{"formula": "dissociation of H from adsorbed BHOC(CF3)(CHC(CF3)(O)), leaving BOC(CF3)(CHC(CF3)(O))* with H* also adsorbed, at Ir(100)", "xc": "rev-vdW-DF2", "remark": "this method missed its lab check; the saddle is mainly another motion than the bond's breaking", "activation barrier from the adsorbed reactant [eV]": 0.13}
{"formula": "conversion of surface-bound H2O to surface-bound OH and one H adatom on Mo(110) with acac preadsorbed at an areal density of 2.3 nm⁻²", "case": "1.75 nm² cell, acac: acetylacetonate", "xc": "optB88-vdW//rev-vdW-DF2", "remark": "the same calculation in rev-vdW-DF2 missed its lab check on clean surfaces' barriers; the layer has a lower arrangement that the search missed; the barrier may be too high, as the path starts above the reactants' lowest state", "activation barrier from the adsorbed reactant [eV]": 0.86}
{"formula": "reaction RhCp(CO)2* → Rh(CO)2* + (Cp)* on Rh(211) precovered with 11.2 H per nm²", "case": "surface cell area 1.78 nm²", "xc": "optB88-vdW//rev-vdW-DF2", "remark": "the same calculation in rev-vdW-DF2 missed its lab check on clean surfaces' barriers; an adsorbate's ring lies on the surface, and has nearly left its metal; only an estimate, as no saddle converged", "activation barrier from the adsorbed reactant [eV]": 0.61}
{"formula": "reaction Ru(EtCp)2* → Ru(cyclo[C(CH2CH3)CCHCHCH])(EtCp)* + H* on Ru(10-15) precovered with 5.9 NH per nm²", "case": "surface cell area 1.69 nm²", "xc": "optB88-vdW//rev-vdW-DF2", "remark": "the same calculation in rev-vdW-DF2 missed its lab check on clean surfaces' barriers; the layer rearranges into a higher form than its reference, and a lower one may exist; an adsorbate's ring lies on the surface, and has nearly left its metal; an adsorbed state may be short-lived; the search may have missed a lower arrangement of the layer; the barrier may be too low, as DFT didn't follow the whole path", "activation barrier from the adsorbed reactant [eV]": 0.31}